First-principles data

When the (100) surface of Ag(S8)2(AsF6) (C2/c) is calculated with DFT (r2SCAN) (remark: on (100), next to S), the DFT-r2SCAN reaction barrier for H₂ dissociation starting from the free molecule and clean surface is 1.63 eV, the r2SCAN dissociative adsorption energy of H₂ (adjacent fragments) is 0.67 eV and the DFT-r2SCAN transition-state energy for bond cleavage in H₂ is 1.63 eV.